First-principles data

At the PBEsol on HSE06 geometries level, Cd on Ga's site next to Zn on Ga's site in wurtzite GaN (P63mc) (charge -1, spin 1/2, about C1 symmetry, nucleus: Ga with 4 N at 1.92 to 1.96 Å, 3.54 Å from the atom with the most spin) (remark: the isotropic part lacks core polarization) shows an isotropic ⁶⁹Ga hyperfine coupling a of -22.5 MHz and an axial ⁶⁹Ga hyperfine coupling b (A∥ = a + 2b) of 0.64 MHz.